DFT results

RPBE run on Pt2FeAl (I4/mmm), (112) surface (remark: on (112), next to Fe) finished: dissociative adsorption barrier of gas-phase H2 (RPBE) = 0.45 eV, H2 dissociation TS energy (RPBE) = 0.45 eV
RPBE run on Li6Mg5Ni14Cu4Bi16(0001) (R-3m) (remark: on (0001), next to Ni) finished: dissociative adsorption barrier of gas-phase H2 (RPBE) = 0.36 eV, ΔE‡(H2* dissociation, RPBE) = 0.42 eV, H2 dissociation TS energy (RPBE) = 0.36 eV, DFT-RPBE energy of side-by-side H2 dissociation products = 0.14 eV
RPBE run on δ-hafnium nitride(1 0 0) (remark: on (100), next to Hf) finished: dissociative adsorption barrier of gas-phase H2 (RPBE) = 0.48 eV, H2 dissociation TS energy (RPBE) = 0.48 eV
RPBE run on La6AuTe5 (P-3m1), (01-14) surface (remark: on (01−14), next to La) finished: dissociative adsorption barrier of gas-phase H2 (RPBE) = 0.12 eV, H2 dissociation TS energy (RPBE) = 0.12 eV